Simulation summary

Compound & Symmetry & Theory & Remark & Net moment [μB/atom] \\
\hline
CrAsSe$_3$ & C2/m & r²SCAN+rVV10 & - & 0.60 \\
ordered Mg$_{0.75}$Cd$_{0.25}$Fe$_2$ & R3m & r²SCAN & - & 1.70 \\
Cu$_2$MgSiSe$_2$S$_2$ & Pmn2$_1$ & HSE06 & - & 0.00 \\
sodium tellurate & P2$_1$/c & r²SCAN+rVV10 & - & 0.00 \\
Ru3Ge7 & Im-3m & PBEsol & - & 0.00 \\
In2AlAs3 & I-4m2 & r²SCAN & - & 0.00 \\
PrNi$_2$Sn$_2$ & I4/mmm & r²SCAN+rVV10 & 4f moments left out & 0.00 \\
ScInTe$_3$ & R3c & r²SCAN+rVV10 & - & 0.00 \\
BaCaTi$_2$O$_6$ & P4/mmm & HSE06 & - & 0.00 \\
cristobalite-type boron phosphate & - & HSE06 & - & 0.00 \\
CsNa$_2$AsO$_4$ & I$\bar{4}$2m & r²SCAN+rVV10 & - & 0.00 \\
Ga$_2$GeSe & I$\bar{4}$2d & r²SCAN & - & 0.00 \\
Zr$_3$Ag$_4$Zn$_2$ & Cccm & r²SCAN & - & 0.00 \\
NiAs-type vanadium phosphide & - & r²SCAN & - & 0.00 \\
Sr$_2$ZnMoO$_6$ & I4/m & r²SCAN & - & 0.00 \\
alpha-silver antimony sulfide & C2/c & r²SCAN+rVV10 & - & 0.00 \\
strontium tetraborate & Pmn2$_1$ & r²SCAN+rVV10 & - & 0.00 \\
MnSn$_2$O$_6$ & P4$_2$/mnm & r²SCAN+U & - & 0.33 \\
TaSbO$_4$ & P$\bar{1}$ & r²SCAN & - & 0.00 \\
Fe$_6$Ga$_2$B & Fm$\bar{3}$m & r²SCAN & - & 1.63 \\
SrMgZnSn2 & P4/nmm & r²SCAN & - & 0.00 \\
ScZrTcRu & F-43m & PBEsol & - & 0.00 \\
Nb2Ga3 & P4/m & r²SCAN & - & 0.00 \\
Tb6ScS8 & Fm-3m & r²SCAN & 4f moments left out & 0.00 \\
KLiSi2O5 & P21 & r²SCAN & - & 0.00 \\
NaTi$_8$O$_{13}$ & R$\bar{3}$ & r²SCAN & - & 0.04 \\
GaVO$_3$ & R$\bar{3}$ & r²SCAN+U & - & 0.00 \\
Zr$_3$NiAs$_2$ & Pnma & r²SCAN & - & 0.00 \\
MgPtAu$_2$O$_4$ & P2/m & HSE06 & - & 0.00 \\
Ca$_3$InN$_3$ & P6$_3$/m & r²SCAN & - & 0.00 \\
KLiZn$_3$O$_4$ & Cm & r²SCAN & - & 0.00 \\
ordered BeTe$_{0.6}$Se$_{0.4}$ & C2 & r²SCAN & - & 0.00 \\